Compound  Symmetry  Case  Theory  Remark  Result
cubic Y2O3  Ia-3  interstitial Au  DD-RSH-CAM  the guest may have taken a host atom's site  closest gold–oxygen distance, charge state -1 2.34 Å
RuO4 on the (101) surface of α-cristobalite SiO2 carrying 4.9 Si–CH3 groups per nm²  -  0.61 intact molecules per nm²  rev-vdW-DF2//r2SCAN+rVV10  not checked against measurements; at best metastable, as a reacted form is lower in r2SCAN+rVV10  adsorption energy (negative if bound) -0.25 eV
single Ru adatom on a pseudomorphic Ag monolayer on Ru(0001)  -  -  r2SCAN+rVV10  not checked against measurements; the added element's arrangement is assumed  surface migration energy by the hopping mechanism, easiest direction 0.025 eV
gas-phase HfCl4(NH3) fragmentation yielding HfCl4 and NH3  -  -  ωB97M-V//ωB97X-D3(BJ)  not checked against measurements  0 K bond dissociation energy 0.98 eV
P-doped 2H-MoTe2 (P63/mmc, 6.25% of Te sites substituted, 1.6×10²¹ cm⁻³)  -  bulk layered material, ordered neutral dopants, lattice constants fixed at pristine r2SCAN+rVV10 values, SOC neglected  r2SCAN on r2SCAN+rVV10 geometries  not checked against measurements; its carriers are neither clearly free nor bound; the valence band edge is ill-defined  calculated VBM-referenced mean energy of the in-gap impurity band (IB) 0.13 eV; calculated lower edge of the in-gap impurity band relative to the VBM -0.22 eV; calculated upper edge of the in-gap impurity band relative to the VBM 0.61 eV; degree of filling of the impurity band in the forbidden gap 50 %; percentage phosphorus character of the dopant-induced band in the gap 14 %; weight on the first coordination shell of P of the impurity band (IB) within the bandgap 45 %
β-Si3N4  -  Al_i  r²SCAN  the spin is unsure; a lower state may be missing  local magnetic moment on the Al atom in charge state +2, within its PAW sphere 0.29 μ_B; local magnetic moment on the Al atom in charge state -4, within its PAW sphere 0.00 μ_B
an adlayer of Cp on Mo(111)  -  1.2 nm² cell  rev-vdW-DF2  -  work function Φ at 3.3 nm⁻² 3.60 eV; mean Bader charge per adsorbate at 3.3 per nm² -0.90 e; work function Φ at 4.2 nm⁻² 3.68 eV; mean Bader charge per adsorbate at 4.2 per nm² -0.68 e
(Cp)* → CHCHCHCHCH* step on the Rh(111) surface  -  -  harmonic transition-state theory on optB88-vdW//rev-vdW-DF2  the same calculation in rev-vdW-DF2 missed its lab check on barriers  log10 k_fwd (s⁻¹) at 200 °C 0.9; log10 k_fwd (s⁻¹) at 300 °C 3.0; log10 k_fwd (s⁻¹) at 400 °C 4.6; base-10 logarithm of the reverse reaction rate constant in s⁻¹ at 300 °C 6.4
In-Ga-Zn oxide (amorphous, 10:1:1 metal atomic ratio)  -  In atom (neighbours O at 2.13, 2.16, 2.19, 2.22 and 2.24 Å; H at 1.94 Å; nearest metal In at 3.18 Å; 1.94 Å from the defect) at an O vacancy holding two H (charge 0; as two H on metals; the missing O was bonded to 3 In and 1 Zn; nearest metals In at 2.1 Å, In at 2.2 Å, Zn at 2.3 Å, In at 3.1 Å and In at 3.2 Å)  r²SCAN  not checked against measurements; a learned potential made the glass; with the core hole its sign may differ  initial-state ΔBE(In 1s) vs. the In mean in the defect-free film -0.11 eV; ΔEB(In 1s, initial state) with respect to the same site in the defect-free cell 0.05 eV
the reaction C2H6* → C2H5* + H* on Ni(111)  -  -  optB88-vdW//rev-vdW-DF2  the same calculation in rev-vdW-DF2 missed its lab check  intrinsic activation energy of the surface step, from the adsorbed reactant 0.81 eV; ETS relative to the gas-phase reactant 0.51 eV
monoclinic HfO2  -  N_O–N_O complex, charge +2, spin 1, on the O site with 3 Hf at a mean 2.08 Å and the O site with 3 Hf at a mean 2.08 Å, about C1 symmetry, nucleus: Hf with 5 O at 2.01 to 2.16 Å and 2 N at 2.22 to 2.35 Å, 2.22 Å from the atom with the most spin  r2SCAN on HSE06 geometries  -  N↑ − N↓ in the atom's Voronoi cell 0.079 electrons
inward migration of F at the C54-TiSi2(111) surface with Si termination  -  axes a < b < c, the most weakly bound atom of an adsorbed layer of 4.4 F atoms/nm² (3 per cell), with the others left on the surface, from its most stable site up to 2.15 Å deep to that 2.15 to 4.3 Å deep  RPBE on rescaled rev-vdW-DF2 geometries  not checked against measurements; the clean surface is partly reconstructed; a lower route may have been missed  overall classical barrier height (ZPE excluded) 0.31 eV